crystal  symmetry  system  method  remark  result
bilayer of α-In2Se3-type Ga2S3 (fourfold side up) on α-In2Se3-type Ga2S3 (fourfold side down) sliding from AbBcA BcAaB to AbBcA CaBbC stacking  -  stacking listed bottom to top, anions in uppercase  optB86b-vdW  not checked against measurements  lattice constant (fixed at the lone layer's) 3.610 Å
interstitial hydrogen in low-density amorphous InGaZnO$_4$ (4.75 g/cm³)  -  168-atom model no. 1, E$_F$ = E$_{CBM}$, chemical potential from ½H$_2$  DD-PBE0  a learned potential made the glass; the activation energy is too high, to judge by measurements  lowest formation energy plus long-range migration barrier (charge +1) 1.11 eV
monoclinic HfO2  P21/c  In on Hf's site next to interstitial H, charge 0, atom: In with 7 O at 2.09 to 2.38 Å, part of the defect  HSE06 ΔSCF on r2SCAN geometries  such values missed their lab check, which had only other elements  core-level In 3d binding-energy shift (relative to In on Hf's site at charge -1) 0.41 eV
gas-phase dissociative electron attachment e⁻ + SiH2Et2 → SiHEt2 + H⁻  -  -  PBE0-D3(BJ)//ωB97X-D3(BJ)  not checked against measurements  thermochemical threshold energy at 0 K 3.17 eV